harmonic transition-state theory on RPBE//rev-vdW-DF2 run on loss of one H atom from adsorbed CH₃C(C)OH to the Ru(0001) surface, leaving CH₃C(C)O* and H* finished: log10 k_fwd (s⁻¹) at 200 °C = 9.2, log10 k_fwd (s⁻¹) at 300 °C = 10.0, log10 k_fwd (s⁻¹) at 400 °C = 10.6, log10 of the reverse rate constant in s⁻¹ at 300 °C, per site at unit coverages = 9.2
harmonic transition-state theory on RPBE//rev-vdW-DF2 run on elementary step MoO₂(CH₃)Br* + * → MoO₂Br* + CH₃* on Mo(110) finished: log10 k_fwd (s⁻¹) at 200 °C = 8.9, log10 k_fwd (s⁻¹) at 300 °C = 9.6, log10 k_fwd (s⁻¹) at 400 °C = 10.1, log10 of the reverse rate constant in s⁻¹ at 300 °C, per site at unit coverages = 6.4